According to optB88-vdW//rev-vdW-DF2, the loss of one H atom from adsorbed CH3CH2I to the Mo(110) surface, leaving CH3CHI* and H*, at a bromine precoverage of 5.3 atoms per nm² (cell cross-section 1.12 nm^2) (remark: the same calculation in rev-vdW-DF2 missed its lab check on clean surfaces' barriers; the layer rearranges into a higher form than its reference, and a lower one may exist; the path may rise further; any barrier to entering the layer is left out; only an estimate, as no saddle converged; further bonds break past the saddle; the top lies below the separated reactants or products) has an apparent activation energy relative to the gas-phase reactant of -0.63 eV. According to optB88-vdW//rev-vdW-DF2, the reaction Al(Cp)* → Al* + (Cp)* on Al-terminated NiAl(100) (remark: the same calculation in rev-vdW-DF2 missed its lab check; the barrier may be far too high, as the path may not begin at the reactant's lowest pose) has an apparent activation energy relative to the gas-phase reactant of -2.01 eV. According to rev-vdW-DF2, the loss of one H atom from adsorbed CH3OH to the Ir(211) surface, leaving CH2OH* and H*, at a CH2CHCH2 precoverage of 1.8 per nm² (cell cross-section 1.09 nm^2) (remark: this method missed its lab check on clean surfaces' barriers; any barrier to entering the layer is left out) has an apparent activation energy relative to the gas-phase reactant of -0.23 eV. At the rev-vdW-DF2 level, the reaction Rh(CH2CHCHCH2)(Cp)* → Rh(Cp)* + CH2CHCHCH2* on Rh(111) precovered with 10.2 O per nm² (cell cross-section 1.57 nm^2) (remark: this method missed its lab check on clean surfaces' barriers; any barrier to entering the layer is left out; DFT didn't follow the whole path) shows an apparent activation energy relative to the gas-phase reactant of -0.47 eV. According to RPBE//rev-vdW-DF2, SiH2Cl2(ads) → SiH2Cl(ads) + Cl(ads) on WSi2(112) (tetragonal, Si termination, W precoverage 18.5 nm⁻²) (cell cross-section 1.24 nm^2) (remark: the layer is metastable; only an estimate, as no saddle converged; further bonds break past the saddle) has an apparent activation energy relative to the gas-phase reactant of -2.75 eV. According to optB88-vdW//rev-vdW-DF2, Si3H8(ads) → SiH3SiH2SiH2(ads) + H(ads) on MoSi2(112) (tetragonal, Si termination, Br precoverage 6.5 nm⁻²) (cell cross-section 1.24 nm^2) (remark: the same calculation in rev-vdW-DF2 missed its lab check on clean surfaces' barriers; the layer has a lower arrangement that the search missed; the surface itself rearranges; the layer rearranges into a higher form than its reference, and a lower one may exist) has an apparent activation energy relative to the gas-phase reactant of 0.57 eV. At the RPBE//rev-vdW-DF2 level, TiCl4* → TiCl3* + Cl* on Al3Ti(110), Al-terminated, 3.6 CH3CH(CH2)CH3 nm⁻² precoverage (cell cross-section 1.4 nm^2) (remark: the layer rearranges into a higher form than its reference, and a lower one may exist; getting through the layer probably has a higher barrier) shows an apparent activation energy relative to the gas-phase reactant of 2.75 eV. According to RPBE//rev-vdW-DF2, the reaction Ni(acac)2* → Ni(acac)* + acac* on Ni/Si-terminated NiSi(111) precovered with 3.9 CH3 per nm² (1.54 nm² cell, acac: acetylacetonate) (remark: the path may rise further; a lower path may have been missed; any barrier to entering the layer is left out; only an estimate, as no saddle converged; DFT didn't follow the whole path) has an apparent activation energy relative to the gas-phase reactant of 1.75 eV. At the rev-vdW-DF2 level, the elementary step IrCl(CO)3* → IrCl(CO)2* + CO* on IrAl(110) (Al/Ir termination) precovered with 7.8 H per nm² (cell cross-section 1.02 nm^2) (remark: this method missed its lab check on clean surfaces' barriers; the layer rearranges into a higher form than its reference, and a lower one may exist; further bonds break past the saddle) shows an apparent activation energy relative to the gas-phase reactant of -2.59 eV and a transition-state destabilization relative to the clean surface, both energies referenced to the gas (positive = less stable) of 0.35 eV. According to optB88-vdW//rev-vdW-DF2, the reaction Cu(P(CH3)3)(Cp)* → Cu(cyclo[CCHCHCHCH])(P(CH3)3)* + H* on Al-terminated θ-CuAl2(001) precovered with 2.7 CH3CH(CH2)CH3 per nm² (cell cross-section 1.83 nm^2) (remark: the same calculation in rev-vdW-DF2 missed its lab check on clean surfaces' barriers; the barrier may be far too high, as the path may not begin at the reactant's lowest pose; the surface itself rearranges; the search may have missed a lower arrangement of the layer) has an apparent activation energy relative to the gas-phase reactant of -1.19 eV and a transition-state destabilization relative to the clean surface, both energies referenced to the gas (positive = less stable) of -0.34 eV. According to optB88-vdW//rev-vdW-DF2, the loss of one H atom from adsorbed CH3CH(CH3)OH to the Ru(0001) surface, leaving CH3CH(CH2)OH* and H*, at an oxygen precoverage of 9.8 atoms per nm² (cell cross-section 1.02 nm^2) (remark: the same calculation in rev-vdW-DF2 missed its lab check on clean surfaces' barriers; the barrier may be too high, as the path starts above the reactants' lowest state; any barrier to entering the layer is left out) has an apparent activation energy relative to the gas-phase reactant of -0.23 eV. At the RPBE//rev-vdW-DF2 level, the reaction SiH3N(CH3)2* → N(CH3)2* + SiH3* on Si-terminated TaSi2(10-12) precovered with 15.7 F per nm² (1.53 nm² cell) (remark: the layer has a lower arrangement that the search missed; the barrier may be too high, as the path starts above the reactants' lowest state; the surface itself rearranges; counts from the reactant's rearranged layer; the top may be too high, as its layer is in a higher form than the reactant's; the search may have missed a lower arrangement of the layer; may include a further rebuilding of the surface; only an estimate, as no saddle converged) shows an apparent activation energy relative to the gas-phase reactant of 2.70 eV. At the RPBE//rev-vdW-DF2 level, the reaction SiH3Cl* → SiH2Cl* + H* on Si-terminated IrSi(011) (axes b < a < c) precovered with 10.2 F per nm² (1.57 nm² cell) (remark: the layer has a lower arrangement that the search missed; the saddle has no imaginary mode on a rigid slab; the surface itself rearranges; counts from the reactant's rearranged layer; the top may be too high, as its layer is in a higher form than the reactant's; the search may have missed a lower arrangement of the layer; may include a further rebuilding of the surface; any barrier to entering the layer is left out; DFT didn't follow the whole path) shows an apparent activation energy relative to the gas-phase reactant of 0.69 eV. At the RPBE//rev-vdW-DF2 level, the dissociation of adsorbed MoOCl4 into adsorbed MoOCl3 and Cl on the I-covered, Si-terminated Mo3Si(110) surface (5.2 I nm⁻²) (cell cross-section 1.35 nm^2) (remark: any barrier to entering the layer is left out; only an estimate, as no saddle converged) shows an apparent activation energy relative to the gas-phase reactant of -0.12 eV. At the r2SCAN+rVV10//rev-vdW-DF2 level, Nb(CH3)3Cl2(ads) → Nb(CH3)3Cl(ads) + Cl(ads) on NbSi2(10-12) (Si termination, Si precoverage 13.7 nm⁻²) (cell cross-section 1.53 nm^2) (remark: the same calculation in rev-vdW-DF2 missed its lab check on clean surfaces' barriers; the layer has a lower arrangement that the search missed; the barrier may be too high, as the path starts above the reactants' lowest state) shows an apparent activation energy relative to the gas-phase reactant of -0.14 eV and a transition-state destabilization relative to the clean surface, both energies referenced to the gas (positive = less stable) of 1.28 eV. At the r2SCAN+rVV10//rev-vdW-DF2 level, H elimination from adsorbed Si3H8 to adsorbed SiH3SiHSiH3 on Si-terminated PtSi(011) (lattice axes b < a < c) carrying 5.1 F/nm² (cell cross-section 1.58 nm^2) (remark: the same calculation in rev-vdW-DF2 missed its lab check on clean surfaces' barriers; any barrier to entering the layer is left out) shows an apparent activation energy relative to the gas-phase reactant of -0.22 eV. According to optB88-vdW//rev-vdW-DF2, the reaction AlCpI2* → AlCpI* + I* on Al/Cu-terminated η2-CuAl(001) (axes b < c < a) (remark: the same calculation in rev-vdW-DF2 missed its lab check; the barrier may be too low, as DFT didn't follow the whole path) has an apparent activation energy relative to the gas-phase reactant of -2.43 eV. At the RPBE//rev-vdW-DF2 level, the reaction TiCpCl3* → TiCpCl2* + Cl* on Si-terminated C54-TiSi2(111) precovered with 5.1 I per nm² (cell cross-section 1.36 nm^2) (remark: any barrier to entering the layer is left out) shows an apparent activation energy relative to the gas-phase reactant of 1.21 eV. At the r2SCAN+rVV10//rev-vdW-DF2 level, the elementary step Al(CH3)3* ⟶ Al(CH3)2* + CH3* on Al3Ta(110) (Al termination) precovered with 8.6 CH3O/nm² (cell cross-section 1.4 nm^2) (remark: the same calculation in rev-vdW-DF2 missed its lab check on clean surfaces' barriers; the layer has a lower arrangement that the search missed; the saddle has no imaginary mode on a rigid slab; the surface itself rearranges; the layer rearranges into a higher form than its reference, and a lower one may exist; getting through the layer probably has a higher barrier) shows an apparent activation energy relative to the gas-phase reactant of 1.61 eV. At the rev-vdW-DF2 level, the reaction Al(N(CH3)2)3* → Al(N(CH3)2)2* + N(CH3)2* on Al/Sc-terminated Al3Sc(111) precovered with 2.0 acac per nm² (2.03 nm² cell, acac: acetylacetonate) (remark: this method missed its lab check on clean surfaces' barriers) shows an apparent activation energy relative to the gas-phase reactant of -0.91 eV and a transition-state destabilization relative to the clean surface, both energies referenced to the gas (positive = less stable) of 0.63 eV. At the r2SCAN+rVV10//rev-vdW-DF2 level, the reaction Co(acac)3* → Co(acac)2* + acac* on Co/Si-terminated CoSi(100) precovered with 14.1 Si per nm² (1.56 nm² cell, acac: acetylacetonate) (remark: the same calculation in rev-vdW-DF2 missed its lab check on clean surfaces' barriers; the energy of spin polarization is rev-vdW-DF2's; the slab's lower magnetic state isn't used) shows an apparent activation energy relative to the gas-phase reactant of -0.35 eV. According to optB88-vdW//rev-vdW-DF2, the reaction Si3H8* → SiH3SiH2* + SiH3* on Ni-terminated δ-Ni2Si(100) (axes b < a < c) precovered with 2.9 CH2CHCH2 per nm² (1.05 nm² cell) (remark: the same calculation in rev-vdW-DF2 missed its lab check on clean surfaces' barriers; the layer rearranges into a higher form than its reference, and a lower one may exist) has an apparent activation energy relative to the gas-phase reactant of -1.22 eV. At the optB88-vdW//rev-vdW-DF2 level, the elementary step SiBr3CH3* + * → SiBr2CH3* + Br* on Mo5Si3(110) with Si termination (remark: the same calculation in rev-vdW-DF2 missed its lab check; DFT didn't follow the whole path) shows an apparent activation energy relative to the gas-phase reactant of -0.20 eV. At the optB88-vdW//rev-vdW-DF2 level, the reaction Si3H8* → SiH3SiH2* + SiH3* on Si-terminated MnP-type RhSi(011) (axes b < a < c) precovered with 10.1 F per nm² (cell cross-section 1.58 nm^2) (remark: the same calculation in rev-vdW-DF2 missed its lab check on clean surfaces' barriers; the layer has a lower arrangement that the search missed; the surface itself rearranges; counts from the reactant's rearranged layer; the top may be too high, as its layer is in a higher form than the reactant's; may include a further rebuilding of the surface; only an estimate, as no saddle converged) shows an apparent activation energy relative to the gas-phase reactant of 0.46 eV.